Task: estimate the r²SCAN result for an O atom (bonded to 3 In and 1 Ga at 1.91 to 2.23 Å) in low-density amorphous InGaZnO₄ (5.24 g/cm³) (pristine, quenched model 8) (remark: such values missed their lab check; a learned potential made the glass).
Answer: ¹⁷O C_Q -1.84 MHz and ηQ 0.85